First-principles data

LDA on r²SCAN+rVV10 geometries predicts that a shorted metal-ferroelectric-metal structure of Pca2_1 HfO<sub>2</sub>(001) with Ti-terminated TiN(111) as top and bottom electrodes (8 cation planes thick, rock-salt TiN strained to fit the film, abrupt single-domain model, polarization counted from cubic fluorite, with 1/2 O added and 1/2 H added for each outermost cation at its top interface, polarized toward the top interface) (remark: not checked against measurements; includes any change in the interface's reconstruction) has an energy of OH addition to the stoichiometric interface with respect to O<sub>2</sub> and H<sub>2</sub> at 0 K, uncorrected of -6.91 eV per OH added. DD-PBE0 on HSE06 geometries predicts that a Si-on-C antisite neighboring B replacing C (Si<sub>C</sub>–B<sub>C</sub>) in 4H-carborundum (#186) (4H polytype, charge 0, spin 1/2, on the quasi-cubic site of C and the quasi-cubic site of C, about C1 symmetry, nucleus: C with 4 Si at 1.88 to 1.90 Å, 6.15 Å from the atom with the most spin) has an isotropic HFCC for ¹³C of 12.9 MHz, a dipolar ¹³C hyperfine coupling constant T (A∥ = a<sub>iso</sub> + 2T) of 4.11 MHz and a N↑ − N↓ in the atom's Voronoi cell of 0.040 electrons. binary-encounter-Bethe (BEB) theory on G0W0 levels//ωB97X-D3(BJ) gives gaseous SiF3(OAc) (name: (acetato)trifluorosilane) (remark: not checked against measurements) a total electron ionization cross section at 12 eV of 0.0180 Å², a total electron ionization cross section at 15 eV of 0.320 Å², a total electron ionization cross section at 20 eV of 2.07 Å², a total electron ionization cross section at 30 eV of 6.09 Å², a total electron ionization cross section at 50 eV of 10.4 Å² and a total electron ionization cross section at 70 eV of 12.0 Å². LAK on r²SCAN geometries predicts that a Zn atom (bonded to 4 O at 1.90 to 1.99 Å) in amorphous In-Ga-Zn oxide (In:Ga:Zn = 1:1:4) (defect-free, quenched sample 6) (remark: such values missed their lab check; a learned potential made the glass; the sign means little, as η is near 1) has a QCC C_Q for Zn-67 of -13.9 MHz. rev-vdW-DF2 gives an ordered monolayer of the sulfonic acid C6H6O3S (R-SO3H → RSO3* + H*, R = phenyl, H* on a surface anion) on clean rutile SnO<sub>2</sub>(110) (molecules packed at 3.11 per nm², 2 to a cell) (remark: this kind of calculation missed its lab check; sensitive to the slab's thickness; such changes were mostly too negative) a ΔΦ (vacuum level shift, no band bending) of -1.60 eV. TASK predicts that C_Si near the interface of SiO<sub>2</sub> on polar 4H-SiC faces, structure model 3 (4H-SiC (0001) (Si face) against SiO<sub>2</sub>, interface 1, 0.8 Å deep on the 4H-SiC side, C_3O_1 site) (remark: one site in one model; one charge is only metastable; its rebonding leaves an atom further out short of a bond; the same calculation in HSE06 missed its lab check) has a position of the +2/+1 charge transition level relative to the valence-band maximum of 4H-SiC of -0.30 eV and a position of the +2/0 charge transition level relative to the valence-band maximum of 4H-SiC of -0.27 eV. rev-vdW-DF2 gives Nb substituting for one Rh atom 2.2 Å beneath the stepped Rh(211) surface a vertical position of Nb above the clean surface's outermost atoms of -2.14 Å, an off-centre displacement of the niobium atom of 0.10 Å, a d<sub>min</sub>(Nb–Rh) of 2.57 Å, a Nb Bader charge of 1.42 e and a maximum host-atom displacement Δr<sub>max</sub> of 0.06 Å. PBEsol (partly with r²SCAN force constants) + T-matrix gives Pb replacing Al (Pb<sub>Al</sub>) in wurtzite aluminium nitride (#186) (net charge +1 e) (remark: not checked against measurements; the defect's scattering is probably a little low; a charged defect's resonance can depend on the cell's size; from a small supercell, whose images affect the defect strongly) a frequency of the lowest phonon-scattering resonance, sharp or broad, determined from scattering phase shifts of 2.9 THz.